Computed values

Q: What does DFT (r2SCAN) give for Cr at the coincidence interface between Cu(111) and bcc Ta(110) (lowest-energy site, 1 solute per 0.78 nm², 14:10 coincidence of surface cells, 10.2° rotation, Ta strained 3.1% and -2.7%) (remark: an idealized interface, with no sites tried inside the Ta)?
A: The nearest Cu neighbour distance from the Cr solute is 2.53 angstrom, the nearest Ta neighbour distance from the Cr solute is 2.62 angstrom, the Bader charge of solute Cr is 0.52 e, the local magnetic moment of the Cr solute from Hirshfeld analysis is 3.20 μB and the chromium solute atomic volume from Voronoi analysis is 13.6 Å³.